{"compound": "Hg2Cd3SeS4(001) surface", "space_group": "I-4m2", "method": "r2SCAN+rVV10", "surface energy γ [J/m^2]": 0.28}
{"compound": "Mg7PdSc16O32(100) surface", "space_group": "P-43m", "method": "DFT-r2SCAN", "remark": "may be polar", "surface energy γ [J/m^2]": 1.47}
{"compound": "NaIn3As2Se2(001) surface", "space_group": "P-4m2", "method": "r2SCAN+rVV10", "surface energy γ [J/m^2]": 0.45}
{"compound": "Zr3ZnN(011) surface", "space_group": "Cmcm", "method": "DFT (LDA)", "surface energy γ [J/m^2]": 2.03}